Calculations on ScTiPt2 [Cm, no. 8] with r²SCAN yield a volume of 17.2 Å³ per atom.